With DFT-PBEsol, we obtain for Cd incorporated on the In sublattice (Cd$_{In}$) (5-fold site) in Ba$_{2}$Au$_{4}$In$_{3}$Sb [C222] (site fraction 1/9) a density of states within about 0.4 eV of the Fermi level of 0.513 states/eV per atom. Calculations on CrTiZrN$_{3}$ [I4mm] with DFT (r2SCAN) yield a density of states within about 0.4 eV of the Fermi level of 0.359 states/eV per atom, a spin polarisation near the Fermi level of -3.10 % and a largest spin moment on one atom of 2.604 μB. With DFT-PBEsol, we obtain for neutral C at an interstitial site (C$_{i}$) in NbRh$_{7}$ [Fm$\bar{3}$m] (32 atoms/cell) a density of states within about 0.4 eV of the Fermi level of 1.012 states/eV per atom. Calculations on Li3SrTa4O12 [Im-3] with r2SCAN-L yield a density of states within about 0.4 eV of the Fermi level of 0.143 states/eV per atom. Calculations on K incorporated on the vanadium sublattice (K$_{V}$) in tetragonal spinel ZnV$_{2}$O$_{4}$ (site fraction 1/8) with DFT (r2SCAN) (remark: not the ground state) yield a density of states within about 0.4 eV of the Fermi level of 0.296 states/eV per atom, a spin polarisation near the Fermi level of 99.98 %, a net spin moment of the cell of 12 μB and a largest spin moment on one atom of 1.604 μB. Calculations on a neutral Ba vacancy (V$_{Ba}$) (site 1 of 2) in Ba$_{3}$ScTi$_{2}$O$_{9}$ [P$\bar{3}$m1] (30 atoms/cell) with r2SCAN+D3(BJ)-ATM yield a density of states within about 0.4 eV of the Fermi level of 0.307 states/eV per atom and a largest spin moment on one atom of 0.803 μB. Calculations on TiRu$_{4}$Ge$_{3}$ [I4/mmm] with vdW-DF3-opt2 yield a density of states within about 0.4 eV of the Fermi level of 0.196 states/eV per atom. With DFT (r2SCAN), we obtain for NbFe$_{2}$Pd [P4/mmm] a density of states within about 0.4 eV of the Fermi level of 0.590 states/eV per atom, a spin polarisation near the Fermi level of -70.81 % and a largest spin moment on one atom of 2.259 μB. Calculations on a neutral Rh-on-Pd antisite in RuRh6Pd [P4/mmm] (32-atom cell) with DFT (r2SCAN) yield a density of states within about 0.4 eV of the Fermi level of 1.207 states/eV per atom. Calculations on CaNi$_{4}$Sb$_{2}$ [P4$_{2}$/mnm] with hybrid DFT (HSE06) yield a density of states within about 0.4 eV of the Fermi level of 0.549 states/eV per atom. Calculations on a neutral Pd vacancy (V$_{Pd}$) (9-fold site) in MgZrPd [P31m] (27 atoms/cell) with DFT (r2SCAN) (remark: doubtful: the average over energy may be far from the value at the Fermi level itself, and can even change the other way) yield a density of states within about 0.4 eV of the Fermi level of 0.815 states/eV per atom. Calculations on Mn$_{3}$Si [Fm$\bar{3}$m] with SCAN+rVV10 (remark: doubtful: the run may have ended in a false, metastable or unconverged electronic or spin state) yield a density of states within about 0.4 eV of the Fermi level of 0.530 states/eV per atom, a spin polarisation near the Fermi level of -58.15 % and a largest spin moment on one atom of 1.425 μB. As measured, it has an ordered moment of 0.19 μB (DO3, for Mn, A,C site). With hybrid DFT (HSE06), we obtain for Pd substituting for Sn in Cu3Sn [P63/mmc] (1 in 6) a density of states within about 0.4 eV of the Fermi level of 0.227 states/eV per atom. With DFT (r2SCAN), we obtain for Cr$_{4}$ZnC$_{2}$P [P$\bar{6}$m2] a density of states within about 0.4 eV of the Fermi level of 0.845 states/eV per atom. Calculations on As incorporated on the vanadium sublattice (As$_{V}$) in A15 V$_{3}$Co (site fraction 1/24) with hybrid DFT (HSE06) yield a density of states within about 0.4 eV of the Fermi level of 0.548 states/eV per atom. Calculations on SrPuO$_{4}$ [R$\bar{3}$m] with PBEsol+U (remark: doubtful) yield a density of states within about 0.4 eV of the Fermi level of 0.249 states/eV per atom and a spin polarisation near the Fermi level of 94.09 %. Calculations on a neutral Si antisite on the Ni site (Si$_{Ni}$) in CoNiCuSi [F$\bar{4}$3m] (32 atoms/cell) with hybrid DFT (HSE06) yield a density of states within about 0.4 eV of the Fermi level of 0.263 states/eV per atom, a spin polarisation near the Fermi level of -8.13 %, a net spin moment of the cell of 12.73 μB and a largest spin moment on one atom of 1.690 μB. With HSE03, we obtain for CaMg$_{5}$AlGa [C2/c] a density of states within about 0.4 eV of the Fermi level of 0.337 states/eV per atom. Calculations on a neutral Y antisite on the Rh site (Y$_{Rh}$) (site 1 of 3) in Y$_{6}$RuRh$_{5}$ [Cmmm] (36 atoms/cell) with SG4 yield a density of states within about 0.4 eV of the Fermi level of 0.481 states/eV per atom. Calculations on NaLiRa2Ag2As4 [C222] with DFT (r2SCAN) yield a density of states within about 0.4 eV of the Fermi level of 0.159 states/eV per atom, a shear modulus (Hill average) of 30.35 GPa, a Young's modulus (Hill average) of 75.13 GPa, an energy of mixing from LiRaAgAs2 and NaRaAgAs2 in the I-4m2 structure of 0.079 meV/atom, a Poisson's ratio (Hill average) of 0.238 and a longitudinal speed of sound in a polycrystal of 3.620 km/s. With DFT (r2SCAN), we obtain for Cs$_{2}$NaYbCl$_{6}$ [Fm$\bar{3}$m] a density of states within about 0.4 eV of the Fermi level of 1.681 states/eV per atom. With DFT-PBEsol, we obtain for a neutral B interstitial in MgPt5Ga [P4/mmm] (28-atom cell) a density of states within about 0.4 eV of the Fermi level of 0.653 states/eV per atom. Calculations on Ti$_{2}$AlSn [P4/mmm] with hybrid DFT (HSE06) yield a density of states within about 0.4 eV of the Fermi level of 0.478 states/eV per atom. With BEEF-vdW, we obtain for Mg incorporated on the Sn sublattice (Mg$_{Sn}$) in fluorite-type PtSn$_{2}$ [Fm$\bar{3}$m] (site fraction 1/16) a density of states within about 0.4 eV of the Fermi level of 0.362 states/eV per atom.